DFT results

Calculations on the (10-10) surface of β-Si3N4 bearing 4.5 NH2 and 4.5 NH per nm², after 0.8 NH2 per nm² were replaced by F (1.32 nm² cell) with r2SCAN+rVV10 (remark: from a provisional projection) yield a mean F-Si ICOHP for added fluorine bonded to 1 Si of -8.21 eV and a ⟨ICOBI⟩(F–Si), added F, CN_Si = 1 of 0.59.
With r2SCAN+rVV10, we obtain for restructured C54 TiSi2(001) with 23.0 F nm⁻² adsorbed on the initially bare surface (1.57 nm² cell) (remark: a rebuilt layer, which a real surface needn't reach; from a provisional projection; r2SCAN+rVV10's magnetism here may be an artefact) a mean F-Si ICOHP for added fluorine bonded to 1 Si of -9.05 eV and a ⟨ICOBI⟩(F–Si), added F, CN_Si = 1 of 0.69.